Calculated properties

* gas-phase reaction GeHF3 → GeHF2 + F: PBE0-D3(BJ) bond-breaking enthalpy at 298 K 516.7 kJ/mol, ΔS(298 K, 1 bar) for the reaction 151 J/(mol K)